First-principles data

Calculations on CdO₇P₂Rb₂ [P2₁/c] with r2SCAN meta-GGA yield a vibrational frequency with the highest IR intensity of 1087 cm⁻¹, a highest infrared intensity among the vibrational modes of 1602 km/mol, an infrared intensity sum of 5948 km/mol and a maximum polar LO phonon wavenumber of 1212 cm⁻¹.